{"formula": "Ga–O bond scission in Ga(OH)2(H2O)–OIn(OH)2(H2O) (cluster model of In-, Ga-, Zn- or Sn-based oxides like IGZO or ITO) by HCl in water", "case": "1 M pre-complexed etchant, +3 explicit H2O, new metal-ligand bond forms first", "xc": "ωB97M-V/SMD//B3LYP-D4", "remark": "this method missed its lab check; in ωB97M-V/SMD it lies below a neighboring minimum, so is no barrier from that side; includes the metal's uptake of water; the metal may hold too few waters; forms with a further bridge, which can be much lower, were left out", "relative free energy of TS2 at 25 °C (Ga-O cleavage, separated reactants taken as zero) [kJ mol⁻¹]": -65.1}
{"formula": "Ga-As bond-breaking step in wet etching of GaAs (modeled by the Ga(OH)2(H2O)-AsH2 cluster) by liquid water", "case": "no further explicit waters, etchant at 1 mol/L, hydrolysis", "xc": "DLPNO-CCSD(T)/CBS//B3LYP-D4 plus ωB97M-V/SMD solvation", "remark": "this method missed its lab check; no saddle was found, so a constrained structure stands in for it; includes the metal's uptake of water; the metal may hold too few waters", "relative free energy of TS2 at 25 °C (Ga-As cleavage, separated reactants taken as zero) [kJ mol⁻¹]": 75.3}
{"formula": "the aqueous cleavage of the Si-O bond of SiF3-OSO2OH (a cluster model of SiO2 in sulfuric acid) by HF with H3O⁺", "case": "3 further explicit waters, etchant at 1 mol/L, its parts already together, associative path", "xc": "ωB97M-V/C-PCM//B3LYP-D4", "remark": "this method missed its lab check; in ωB97M-V/SMD it lies below a neighboring minimum, so is no barrier from that side", "relative free energy of TS2 at 25 °C (Si-O cleavage, separated reactants taken as zero) [kJ mol⁻¹]": -3.7}
{"formula": "Sn–O bond cleavage in Sn(OH)3-OSn(OH)2CH3 (tin-oxo photoresist cluster model) by H3PO4 in aqueous solution", "case": "3 additional explicit H₂O, etchant at 1 mol L⁻¹, path starting with binding of the new group at the metal center", "xc": "r²SCAN-D4/SMD//B3LYP-D4", "remark": "this method missed its lab check; no saddle was found, so a constrained structure stands in for it; in ωB97M-V/SMD it lies below a neighboring minimum, so is no barrier from that side; includes the metal's uptake of water; the metal may hold too few waters; forms with a further bridge, which can be much lower, were left out", "relative free energy of TS2 at 25 °C (Sn-O cleavage, separated reactants taken as zero) [kJ mol⁻¹]": -51.8}
{"formula": "H3PO4-mediated Si–N bond cleavage in the Si(NH2)F2-N(SiH3)2 cluster model of SiN_x in water", "case": "extra explicit waters: 3, etchant: 1 M, mechanism: associative", "xc": "ωB97M-V/SMD//B3LYP-D4", "remark": "this method missed its lab check; in ωB97M-V/SMD it lies below a neighboring minimum, so is no barrier from that side", "Gibbs energy ΔG at 25 °C of transition state 2 (2 hydrogen transfers) referenced to infinitely separated reactants [kJ mol⁻¹]": 23.4}
{"formula": "aqueous-phase oxidation of GeH2(OH)-SGeH3 (a model cluster for GeS2) with Br2 at the Ge-S bond", "case": "extra explicit H2O: 3, etchant: 1 mol/L, reaction type: multistep oxidation", "xc": "r²SCAN-D4/SMD//B3LYP-D4", "remark": "this method missed its lab check; the vibrations don't confirm a saddle", "Gibbs energy of the second transition state relative to the separated reactants (Ge-O forms and Ge-S breaks, 25 °C) [kJ/mol]": -4.6}
{"formula": "the aqueous cleavage of the Si-O bond of SiH-O at a corner of the cage Si4O6, whose other corners bear H (a cluster model of hydrogen silsesquioxane) by HF with H3O⁺", "case": "3 further explicit waters, etchant at 1 mol/L, its parts already together, associative path", "xc": "ωB97M-V/SMD//B3LYP-D4", "remark": "this method missed its lab check; in ωB97M-V/SMD it lies below a neighboring minimum, so is no barrier from that side", "Gibbs energy change from the separated reactants to transition state 2 (Si–O bond scission accompanied by 2 hydrogen transfers) at 25 °C [kJ mol⁻¹]": 33.6}
{"formula": "aqueous Si-O scission with the HF/H3O⁺ pair as the etchant (Si(OSiH3)2Cl-OSiH3 cluster for SiO2)", "case": "3 additional explicit water molecules, 1 M preassociated etchant, associative pathway", "xc": "ωB97M-V/C-PCM//B3LYP-D4", "remark": "this method missed its lab check; in ωB97M-V/SMD it lies below a neighboring minimum, so is no barrier from that side", "G_rel of the 2nd TS (H transfer, 25 °C, reference: reactants at infinite separation) [kJ mol⁻¹]": 61.8, "G_rel of the 3rd TS (Si-O bond-breaking step, T = 25 °C, zero at isolated reactants) [kJ mol⁻¹]": 51.4}
{"formula": "aqueous-phase oxidation of GeH2(OH)-TeGeH3 (a model cluster for GeTe) with H2O2 at the Ge-Te bond", "case": "extra explicit H2O: 3, etchant: 1 mol/L, reaction type: multistep oxidation", "xc": "LC-ωPBE-D3(BJ)/SMD//B3LYP-D4", "remark": "this method missed its lab check; in ωB97M-V/SMD it lies below a neighboring minimum, so is no barrier from that side", "Gibbs energy ΔG at 25 °C of transition state 2 (2 hydrogen transfers) referenced to infinitely separated reactants [kJ mol⁻¹]": -112.8}
{"formula": "H3PO4-assisted hydrolysis of the Si–N bond in the silicon nitride cluster model Si(NH2)3-NHSiH3 in aqueous solution", "case": "extra explicit waters: 3, etchant: 1 M, mechanism: associative", "xc": "ωB97M-V/SMD//B3LYP-D4", "remark": "this method missed its lab check; in ωB97M-V/SMD it lies below a neighboring minimum, so is no barrier from that side", "G_rel of the 2nd TS (H transfer, 25 °C, reference: reactants at infinite separation) [kJ mol⁻¹]": -0.6, "G_rel of the 3rd TS (3 H transfers, T = 25 °C, separated reactants as reference) [kJ mol⁻¹]": -4.0, "TS4 Gibbs energy ΔG referenced to the separate reactants at 25 °C (transfer of hydrogen) [kJ mol⁻¹]": -41.9}
{"formula": "aqueous cleavage of the B-O bond of B(OH)2-OPO(OH)2 (a cluster model of borophosphosilicate glass) by OH⁻", "case": "extra explicit waters: 3, etchant: 1 M, mechanism: associative", "xc": "r²SCAN-D4/SMD//B3LYP-D4", "remark": "this method missed its lab check; in ωB97M-V/SMD it lies below a neighboring minimum, so is no barrier from that side", "G_rel of the 2nd TS (H transfer, 25 °C, reference: reactants at infinite separation) [kJ mol⁻¹]": -81.8}
{"formula": "the aqueous cleavage of the Si-Si bond of SiF-Si at a corner of a ten-atom cage cut from silicon and capped with H, as on a (111) face (a cluster model of silicon) by OH⁻", "case": "3 further explicit waters, etchant at 1 mol/L, associative path", "xc": "PBE0-D3(BJ)/SMD//B3LYP-D4", "remark": "this method missed its lab check; no saddle was found, so a constrained structure stands in for it", "G_rel of the second TS (Si–Si bond rupture, 25 °C, zero at the isolated reactants) [kJ mol⁻¹]": 15.0}